DFT results

Calculations on the reaction AlCl3* → Al vacancy + AlCl3(g) at a top Al atom (originally bonded to 5 F) on alpha-AlF₃ (011̄2), 5-fold coordinated site (1.92 nm² cell) with HSE06-D3(BJ)//r2SCAN+rVV10 (remark: not checked against measurements; a state may be metastable) yield an energy cost of releasing the etch product from the surface into the gas phase of 2.88 eV.
Calculations on the reaction Al(acac)3* + 3 H* (on O) → Al vacancy holding 3 H + Al(acac)3(g) at a top Al atom (originally bonded to 3 O) on bare (0001) surface of α-Al₂O₃ (1.37 nm² cell) with ωB97M-V//r2SCAN+rVV10 (remark: not checked against measurements; a state may be metastable; crowded by its periodic images) yield an energy cost of releasing the etch product from the surface into the gas phase of 4.79 eV.
Calculations on the reaction Hf(CH3CN)* + 4 Cl* → Hf vacancy + HfCl4(CH3CN)(g) at a top Hf atom (originally bonded to 4 O and 3 Cl) on Cl-terminated m-HfO₂(1̄11) (9.2 Cl nm⁻²) (1.31 nm² cell) with RPBE//r2SCAN+rVV10 (remark: not checked against measurements; includes the strain of a crowded layer; may include a rearrangement of the surface) yield an energy cost of releasing the etch product from the surface into the gas phase of 0.06 eV.